Simulation summary

PBEsol predicts that Te substituting for Se (site 1 of 4) in Pb7S3Se4 (Cm) (1 in 12) has a substitution energy E_sub of 0.48 eV.